Task: estimate the PBE0-D3(BJ) result for gaseous [GaMe2(OtBu)]2.
Answer: central-atom-to-ligand Ga-C distance 1.961 Å, central-atom-to-ligand Ga-O distance 1.954 Å, intrinsic atomic orbital charge on the central Ga 0.95 e, Bader charge of the central Ga atom 1.56 e and d(M···M), M = central atom 3.013 Å

Q: What does ωB97X-D3(BJ) give for gaseous GaMe(PH3) (name: methyl(phosphine)gallium)?
A: The Ga-C internuclear distance is 2.058 Å, the Ga-P internuclear distance is 3.056 Å and the ∠C–Ga–P is 77 deg.

Task: estimate the ωB97X-D3(BJ) result for gaseous GaMe3(NCMe)⁻ (doublet, anion of: (acetonitrile)trimethylgallium).
Answer: centre-to-ligand Ga–C distance 2.018 Å, Ga-N internuclear distance 1.997 Å, C–Ga–C interatomic angle 113 deg, minimum C-Ga-N angle 104 deg and largest angle subtended at Ga by C and N 108 deg

Task: estimate the ωB97X-D3(BJ) result for the gas-phase formation of Ga(CH3)2Cl and Al(CH3)Cl2 from Ga(CH3)3 and AlCl3 via ligand exchange.
Answer: r(Ga–C) of the reacting bond in the first reactant 1.97 Å, Mayer bond index for the Ga-C bond that reacts in the first reactant 1.03, Ga partial charge in the first reactant (Hirshfeld scheme) 0.52 e, second reactant's reacting Al–Cl bond length 2.07 Å, Mayer bond order of the reacting Al-Cl bond in the second reactant 1.27 and Hirshfeld (stockholder) charge of aluminum in the second reactant 0.54 e

Task: estimate the ωB97X-D3(BJ) result for gaseous GaMeI2⁻ (doublet, anion of: diiodo(methyl)gallium).
Answer: Ga-C internuclear distance 2.011 Å, centre-to-ligand Ga–I distance 2.633 Å, minimum C-Ga-I angle 106 deg, largest angle subtended at Ga by C and I 107 deg and I–Ga–I interatomic angle 107 deg

Q: What does ωB97X-D3(BJ) give for gaseous GaMe2Cl (name: chlorodimethylgallium)?
A: The centre-to-ligand Ga–C distance is 1.953 Å, the Ga-Cl internuclear distance is 2.170 Å, the C–Ga–C interatomic angle is 133 deg, the minimum C-Ga-Cl angle is 113 deg and the largest angle subtended at Ga by C and Cl is 114 deg.

Q: What does ωB97X-D3(BJ) give for gaseous GaMe(OH2)⁺ (doublet, cation of: aqua(methyl)gallium)?
A: The Ga-C internuclear distance is 1.997 Å, the Ga-O internuclear distance is 2.109 Å and the ∠C–Ga–O is 103 deg.

Task: estimate the PBE0-D3(BJ) result for gaseous GaEt3(py) (py: pyridine).
Answer: central-atom-to-ligand Ga-C distance 1.992 Å, central-atom-to-ligand Ga-N distance 2.154 Å, intrinsic atomic orbital charge on the central Ga 0.76 e and Bader charge of the central Ga atom 1.35 e

Task: estimate the ωB97X-D3(BJ) result for gaseous GaMe(OtBu) (name: (tert-butoxo)(methyl)gallium).
Answer: centre-to-ligand Ga–C distance 1.994 Å, Ga-O internuclear distance 1.803 Å and ∠C–Ga–O 112 deg

Task: estimate the ωB97X-D3(BJ) result for gaseous GaMe2(NMe3)⁺ (singlet, cation of: dimethyl(trimethylamine)gallium).
Answer: centre-to-ligand Ga–C distance 1.934 Å, Ga-N internuclear distance 2.052 Å, C–Ga–C interatomic angle 142 deg and ∠C–Ga–N 109 deg

Task: estimate the ωB97X-D3(BJ) result for gaseous GaMeI⁺ (singlet, cation of: iodo(methyl)gallium).
Answer: Ga-C internuclear distance 1.912 Å, Ga-I internuclear distance 2.345 Å and ∠C–Ga–I 180 deg

Task: estimate the ωB97X-D3(BJ) result for gaseous GaMe(hfac)⁻ (triplet, anion of: (hexafluoroacetylacetonato)(methyl)gallium) (remark: a ground state's spin is unsure).
Answer: centre-to-ligand Ga–C distance 2.004 Å, centre-to-ligand Ga–O distance 1.923 Å, ∠C–Ga–O 108 deg and O–Ga–O interatomic angle 97 deg

Q: What does PBE0-D3(BJ) give for gaseous GaEt3(SMe2)?
A: The central-atom-to-ligand Ga-C distance is 1.990 Å, the central-atom-to-ligand Ga-S distance is 2.595 Å, the intrinsic atomic orbital charge on the central Ga is 0.69 e and the Bader charge of the central Ga atom is 1.28 e.

Q: What does ωB97X-D3(BJ) give for gaseous GaMe(OtBu)⁻ (singlet, anion of: (tert-butoxo)(methyl)gallium)?
A: The centre-to-ligand Ga–C distance is 2.073 Å, the Ga-O internuclear distance is 1.932 Å and the ∠C–Ga–O is 92 deg.

Task: estimate the ωB97X-D3(BJ) result for gaseous GaMe(O2CH) (name: (formato)(methyl)gallium).
Answer: centre-to-ligand Ga–C distance 1.987 Å, centre-to-ligand Ga–O distance 2.071 Å, ∠C–Ga–O 109 deg and O–Ga–O interatomic angle 64 deg

Q: What does ωB97X-D3(BJ) give for the product complex of the gas-phase ligand exchange Ga(CH3)3 + SiH2Cl2 → Ga(CH3)2Cl + SiH2ClCH3 (singlet)?
A: The Ga-C bond length (bond that breaks during the reaction) is 4.07 Å, the Mayer bond order of the Ga–C bond broken in the reaction is 0.00, the Si-Cl bond length (bond that breaks during the reaction) is 3.54 Å, the Mayer bond order of the Si–Cl bond broken in the reaction is 0.03, the Ga-Cl bond distance (bond that forms during the reaction) is 2.20 Å and the Mayer bond order of the new Ga–Cl bond made by the reaction is 0.93.

Q: What does ωB97X-D3(BJ) give for gaseous GaMe2(NEt2) (name: (diethylamido)dimethylgallium)?
A: The centre-to-ligand Ga–C distance is 1.966 Å, the Ga-N internuclear distance is 1.830 Å, the C–Ga–C interatomic angle is 127 deg and the ∠C–Ga–N is 116 deg.

Task: estimate the ωB97X-D3(BJ) result for gaseous GaMe(NCO) (name: (isocyanato)(methyl)gallium).
Answer: centre-to-ligand Ga–C distance 1.989 Å, Ga-N internuclear distance 1.872 Å and ∠C–Ga–N 113 deg

Task: estimate the ωB97X-D3(BJ) result for gaseous Ga(iPr) (name: isopropylgallium).
Answer: centre-to-ligand Ga–C distance 2.039 Å

Q: What does PBE0-D3(BJ) give for gaseous GaMe2(NMe2)?
A: The central-atom-to-ligand Ga-C distance is 1.956 Å, the central-atom-to-ligand Ga-N distance is 1.824 Å, the intrinsic atomic orbital charge on the central Ga is 0.90 e and the Bader charge of the central Ga atom is 1.40 e.

Task: estimate the ωB97X-D3(BJ) result for gaseous GaMe(NHtBu) (name: (tert-butylamido)(methyl)gallium).
Answer: centre-to-ligand Ga–C distance 1.995 Å, Ga-N internuclear distance 1.837 Å and ∠C–Ga–N 115 deg

Task: estimate the ωB97X-D3(BJ) result for gaseous GaMeCl⁻ (singlet, anion of: chloro(methyl)gallium).
Answer: Ga-C internuclear distance 2.075 Å, Ga-Cl internuclear distance 2.405 Å and ∠C–Ga–Cl 93 deg

Task: estimate the ωB97X-D3(BJ) result for gaseous GaMe(NH2)2⁺ (doublet, cation of: diamido(methyl)gallium).
Answer: Ga-C internuclear distance 1.919 Å, smallest gallium–nitrogen internuclear separation (central atom to ligand) 1.779 Å, longest center-to-ligand Ga–N distance 2.055 Å, minimum C-Ga-N angle 112 deg, largest angle subtended at Ga by C and N 148 deg and N–Ga–N interatomic angle 100 deg

Q: What does ωB97X-D3(BJ) give for gaseous GaMe(NCO)⁻ (singlet, anion of: (isocyanato)(methyl)gallium)?
A: The centre-to-ligand Ga–C distance is 2.073 Å, the Ga-N internuclear distance is 2.056 Å and the ∠C–Ga–N is 93 deg.